Calculated properties

We ran HSE06 ΔSCF on r²SCAN geometries on Sb on Si's site next to interstitial F in diamond cubic Si in Fd-3m (charge 0, atom: Sb with 4 Si at 2.56 to 2.71 Å, part of the defect) (remark: such values missed their lab check, which had only other elements; one k-point can split like atoms by about 0.3 eV) and found that its Sb 3d XPS chemical shift vs. Sb on the Si site (q = +1) is -0.69 eV.